DFT results

Compound	Space group	Method	Volume [Å³ per atom]
Ca2LaPaN4	P2/m, No. 10	r²SCAN	16.3